Task: estimate the HISS result for a vacancy on the Be sublattice (V_Be) in wurtzite beryllium oxide (P6₃mc, No. 186) (net spin 3 μB at charge +1 and 2 μB at charge 0).
Answer: ΔQ in the one-dimensional configuration coordinate diagram (+1/0) 1.03 amu^½ Å and largest atom displacement on changing charge state, +1/0 0.16 Å

Task: estimate the ωB97M-V/SMD//B3LYP-D4 result for the fourth transition state in the aqueous cleavage of the Si-N bond of Si(NH2)2-NH in the ring Si(NH2)2NH(SiH2NH)3 (a cluster model of silicon nitride) by HF with H3O⁺ (3 further explicit waters, etchant at 1 mol/L, its parts already together, associative path; at this point: Si-F forms).
Answer: Si-N WBO (bond to leaving group) 0.50, partial charge on the central Si from IAO population analysis 1.75 e, IAO atomic charge on the departing N atom -0.93 e and bond order (Wiberg) of the nascent Si–F bond 0.11

Task: estimate the PBEsol ΔSCF on r²SCAN+rVV10 geometries result for a C atom (in C10H10Ni; bonded to H and 2 C, and to C of the surface) of reacted NiCp2 (turned into C11H13Ni (with CH3 from the slab, on Si)) on α-cristobalite SiO2(101) with 2.4 OSiMe3 and 2.4 OH per nm² (coverage 0.61 per nm²) (remark: its lab check passed, but had no case like this; one of several forms of this termination; other products may be lower).
Answer: C 1s BE (vs. E_vac of the adsorbate-free surface, one-point calibration to experiment) 289.58 eV

Q: What does RPBE//rev-vdW-DF2 give for the reaction 5 Ni(CH2CHCH2)Cp(g) + 8 AlCl3(g) + 29/2 H2(g) → Ni5Al3(s) + 5 AlCp(g) + 5 C2H2(g) + 5 CH4(g) + 24 HCl(g) (remark: this method missed its lab check, putting depositions too far uphill)?
A: The electronic reaction energy ΔEr is 24.40 eV, the free energy change of the reaction at 200 °C, 1 bar of each gas is 16.03 eV, the free energy change of the reaction at 300 °C, 1 bar of each gas is 14.30 eV and the free energy change of the reaction at 400 °C, 1 bar of each gas is 12.59 eV.

Task: estimate the DD-r²SCAN result for a Mg–Y defect pair (Mg_Zr–Y_Zr) in monoclinic zirconia (P2₁/c, No. 14) (in its lowest form at each charge) (remark: not checked against measurements).
Answer: algebraically smallest eigenvalue of Pij, the elastic dipole tensor, in the -1 charge state with EF at the valence-band edge (positive if the crystal expands) -0.6 eV, median eigenvalue of Pij for q = -1 and EF = Ev (positive = lattice expansion) 5.8 eV and maximum eigenvalue of the elastic dipole tensor Pij for q = -1 and EF = E_VBM (positive = expansive) 17.0 eV

Q: What does r2SCAN give for a C–Si defect pair (C_O–Si_Hf) in monoclinic hafnium oxide (P2₁/c, No. 14) (on the O site with 4 Hf neighbours at a mean 2.20 Å, net spin 0 μB at charge +2 and 1 μB at charge +1, in a metastable form at charge +2) (remark: it has rearranged away from the named sites; one charge is never the lowest (negative U); such values missed their lab check)?
A: The photoluminescence linewidth at 0 K for recombination of a conduction-band electron with the defect in charge state +2 is 0.53 eV.

Task: estimate the PBEsol ΔSCF on r²SCAN+rVV10 geometries result for a Cl atom (bonded to Ti of the surface) of reacted WCl5 (split into Cl4W (on Si and Ti) and Cl (on Ti)) on pristine (001) facet of C54-type TiSi₂ (coverage 0.64 per nm²) (remark: its lab check passed, but had no case like this; the thin slab distorts; the surface is metastable, as it has a lower form; other products may be lower).
Answer: binding energy of the Cl 2p3/2 photoemission line (zero at the Fermi level, calibrated using one measured line) 198.13 eV

Q: What does HSE06 on r²SCAN geometries give for an O atom (bonded to 3 In and 1 Zn; to 4 In without the defect; 2.80 Å from the defect) at an O vacancy (charge +2; the missing O was bonded to 1 In and 2 Zn; nearest metals In at 2.2 Å, Zn at 2.3 Å, Zn at 2.5 Å, In at 3.2 Å and In at 3.7 Å) in In-Zn-O in the amorphous phase (In:Zn at. ratio 5:1) (remark: such values missed their lab check; a learned potential made the glass; the sign means little, as η is near 1)?
A: The C_Q (e²qQ/h) of ¹⁷O is 3.10 MHz.

Task: estimate the harmonic transition-state theory on r²SCAN+rVV10//rev-vdW-DF2 result for the reaction Pt(CH3)3(Cp)* → Pt(cyclo[CCHCHCHCH])(CH3)3* + H* on Pt(111) (remark: the same calculation in rev-vdW-DF2 missed its lab check on barriers; an adsorbate's ring lies on the surface, and has nearly left its metal; a pose with a barely broken bond is lower; the barrier may be too low, as DFT didn't follow the whole path).
Answer: log10 kb (s⁻¹ per site, unit coverages) at 300 °C -8.8

Task: estimate the optB86b-vdW on r²SCAN geometries result for Rh at an interstitial site (Rhᵢ) in TaB₂ (tantalum diboride) (P6/mmm, No. 191) (remark: not checked against measurements; it pushes an atom of B off its site).
Answer: E_sol(Rh) vs. bulk Rh 5.58 eV

Q: What does r2SCAN give for Zn at an interstitial site (Znᵢ) in HfSiO₄ (hafnium silicate) (I4₁/amd, No. 141) (in the lowest form on its migration path) (remark: not checked against measurements)?
A: The lowest eigenvalue of the elastic dipole tensor in charge state 0 (positive for lattice expansion) is 14.7 eV, the middle principal value of the elastic dipole tensor Pij at q = 0 (positive = expands the crystal) is 18.4 eV and the largest eigenvalue of the defect force-dipole tensor at charge 0 (positive when the defect expands the lattice) is 25.6 eV.

Task: estimate the transition-state theory with Eckart tunneling on PBE0-D3(BJ)//ωB97X-D3(BJ) result for Ni(tmeda)Cl₂ + F → Ni(CH₃N(CH₂)CH₂CH₂N(CH₃)CH₃)Cl₂ + HF in the gas phase (tmeda: tetramethylethylenediamine) (remark: not checked against measurements; in ωB97M-V at 300 °C it's limited by collisions, so only an upper bound; spin-contaminated; part of the path wasn't followed, so the barrier may be higher; overstated, as the saddle lies below the reactants).
Answer: log10(k∞/cm³ molecule⁻¹ s⁻¹) at 100 °C -9.3, log10(k∞/cm³ molecule⁻¹ s⁻¹) at 200 °C -9.2, log10(k∞/cm³ molecule⁻¹ s⁻¹) at 300 °C -9.2 and log10(k∞/cm³ molecule⁻¹ s⁻¹) at 400 °C -9.2